r2SCAN+rVV10 predicts that ordered MgSe0.6S0.4 (space group C2/m, monoclinic) has a formation energy of -1.55 eV per atom.
DFT-r2SCAN predicts that Fe3C-type Pt3Si has a formation energy of -0.53 eV per atom. In the lab, Pt3Si (phase not stated) shows a formation enthalpy of -211 kJ/mol (298 K).
DFT-r2SCAN gives Ni3Al4 (space group Cmmm, orthorhombic) a formation energy of -0.62 eV per atom.
DFT-r2SCAN gives TiTa3C (space group P21/m) a formation energy of -0.40 eV per atom.
r2SCAN+rVV10 predicts that PF3 (space group P6_3, hexagonal) has a formation energy of -2.48 eV per atom.
r2SCAN+rVV10 predicts that CaAgBi (space group Pnma, orthorhombic) has a formation energy of -0.64 eV per atom.
DFT-r2SCAN predicts that MnGaSi (space group I4mm) has a formation energy of -0.07 eV per atom.
r2SCAN+rVV10 gives CdI2Cl3 (space group P-1, triclinic) a formation energy of -0.73 eV per atom.
DFT-r2SCAN predicts that ScNiPt2 (space group P4/mmm, tetragonal) has a formation energy of -0.94 eV per atom.
r2SCAN+rVV10 predicts that AgBi2Te4 (space group Cm) has a formation energy of -0.19 eV per atom.
DFT-r2SCAN gives SrSc2IrO6 (space group Pc) a formation energy of -2.79 eV per atom.
r2SCAN+rVV10 predicts that CaMg4Te5 (space group C2/m, monoclinic) has a formation energy of -1.17 eV per atom.